Simulation summary

According to ωB97M-V//ωB97X-D3(BJ), gaseous SiH2F (name: fluorosilyl radical) has a Si 3p share of the extra electron's orbital in the relaxed anion of 61 %, a Si 3s share of the extra electron's orbital in the relaxed anion of 21 %, a H 1s share of the extra electron's orbital in the relaxed anion of 9 %, a F 2p share of the extra electron's orbital in the relaxed anion of 6 % and a root-mean-square radius of the extra electron's orbital in the relaxed anion of 1.7 Å.
At the ωB97M-V//ωB97X-D3(BJ) level, gaseous SiMe(CF3) (name: methyl(trifluoromethyl)silicon) shows a Si 3p share of the extra electron's orbital in the relaxed anion of 90 % and a root-mean-square radius of the extra electron's orbital in the relaxed anion of 1.9 Å.
At the ωB97M-V//ωB97X-D3(BJ) level, gaseous SiH2Cl2 (name: dichlorosilane (DCS)) shows a Si 3p share of the extra electron's orbital in the relaxed anion of 46 %, a Cl 3p share of the extra electron's orbital in the relaxed anion of 30 %, a Si 3s share of the extra electron's orbital in the relaxed anion of 18 % and a root-mean-square radius of the extra electron's orbital in the relaxed anion of 2.0 Å.
According to ωB97M-V//ωB97X-D3(BJ), gaseous SiEt (name: ethylsilicon) has a Si 3p share of the extra electron's orbital in the relaxed anion of 96 % and a root-mean-square radius of the extra electron's orbital in the relaxed anion of 2.0 Å.
At the ωB97M-V//ωB97X-D3(BJ) level, gaseous Si(NsBu2) (name: (di-sec-butylamido)silicon) (remark: a ground state's spin is unsure) shows a Si 3p share of the extra electron's orbital in the relaxed anion of 82 %, a N 2p share of the extra electron's orbital in the relaxed anion of 12 %, a share of the extra electron's orbital in the relaxed anion that lies outside the free atoms' occupied shells of 5 % and a root-mean-square radius of the extra electron's orbital in the relaxed anion of 2.3 Å.
According to ωB97M-V//ωB97X-D3(BJ), gaseous Si(SiH3)Cl3 (name: trichloro(silyl)silane) has a Si 3p share of the extra electron's orbital in the relaxed anion of 36 %, a Cl 3p share of the extra electron's orbital in the relaxed anion of 34 %, a Si 3s share of the extra electron's orbital in the relaxed anion of 23 %, a share of the extra electron's orbital in the relaxed anion that lies outside the free atoms' occupied shells of 4 % and a root-mean-square radius of the extra electron's orbital in the relaxed anion of 2.1 Å.
According to ωB97M-V//ωB97X-D3(BJ), gaseous SiHMe2 (name: hydridodimethylsilicon) has a Si 3p share of the extra electron's orbital in the relaxed anion of 65 %, a Si 3s share of the extra electron's orbital in the relaxed anion of 19 %, a H 1s share of the extra electron's orbital in the relaxed anion of 8 %, a C 2p share of the extra electron's orbital in the relaxed anion of 4 % and a root-mean-square radius of the extra electron's orbital in the relaxed anion of 1.9 Å.
At the ωB97M-V//ωB97X-D3(BJ) level, gaseous Zn(SiMe3)2 (name: bis(trimethylsilyl)zinc) shows a Si 3p share of the extra electron's orbital in the relaxed anion of 22 %, a Zn 4s share of the extra electron's orbital in the relaxed anion of 21 %, a Si 3s share of the extra electron's orbital in the relaxed anion of 7 %, a C 2p share of the extra electron's orbital in the relaxed anion of 4 %, a share of the extra electron's orbital in the relaxed anion that lies outside the free atoms' occupied shells of 41 % and a root-mean-square radius of the extra electron's orbital in the relaxed anion of 2.6 Å.
At the ωB97M-V//ωB97X-D3(BJ) level, gaseous SiH2FBr (name: bromofluorosilane) shows a Si 3p share of the extra electron's orbital in the relaxed anion of 49 %, a Br 4p share of the extra electron's orbital in the relaxed anion of 20 %, a Si 3s share of the extra electron's orbital in the relaxed anion of 18 %, a F 2p share of the extra electron's orbital in the relaxed anion of 7 % and a root-mean-square radius of the extra electron's orbital in the relaxed anion of 1.9 Å.
According to ωB97M-V//ωB97X-D3(BJ), gaseous SiH2(OMe) (name: dihydrido(methoxo)silicon) has a Si 3p share of the extra electron's orbital in the relaxed anion of 67 %, a Si 3s share of the extra electron's orbital in the relaxed anion of 20 %, a H 1s share of the extra electron's orbital in the relaxed anion of 9 % and a root-mean-square radius of the extra electron's orbital in the relaxed anion of 1.8 Å.
According to ωB97M-V//ωB97X-D3(BJ), gaseous SiMe(OMe)2 (name: dimethoxo(methyl)silicon) has a Si 3p share of the extra electron's orbital in the relaxed anion of 48 %, a Si 3s share of the extra electron's orbital in the relaxed anion of 24 %, a C 2p share of the extra electron's orbital in the relaxed anion of 9 %, a O 2p share of the extra electron's orbital in the relaxed anion of 8 %, a H 1s share of the extra electron's orbital in the relaxed anion of 4 % and a root-mean-square radius of the extra electron's orbital in the relaxed anion of 1.9 Å.
At the ωB97M-V//ωB97X-D3(BJ) level, gaseous SiH3I (name: iodosilane) shows a Si 3p share of the extra electron's orbital in the relaxed anion of 46 %, a I 5p share of the extra electron's orbital in the relaxed anion of 30 %, a Si 3s share of the extra electron's orbital in the relaxed anion of 14 %, a H 1s share of the extra electron's orbital in the relaxed anion of 7 % and a root-mean-square radius of the extra electron's orbital in the relaxed anion of 2.3 Å.
According to ωB97M-V//ωB97X-D3(BJ), gaseous SiHF2I (name: difluoroiodosilane) has a Si 3p share of the extra electron's orbital in the relaxed anion of 32 %, a I 5p share of the extra electron's orbital in the relaxed anion of 27 %, a Si 3s share of the extra electron's orbital in the relaxed anion of 24 %, a F 2p share of the extra electron's orbital in the relaxed anion of 9 %, a share of the extra electron's orbital in the relaxed anion that lies outside the free atoms' occupied shells of 5 % and a root-mean-square radius of the extra electron's orbital in the relaxed anion of 2.1 Å.
According to ωB97M-V//ωB97X-D3(BJ), gaseous SiBr(OMe) (name: bromo(methoxo)silicon) has a Si 3p share of the extra electron's orbital in the relaxed anion of 86 %, a Br 4p share of the extra electron's orbital in the relaxed anion of 6 % and a root-mean-square radius of the extra electron's orbital in the relaxed anion of 2.1 Å.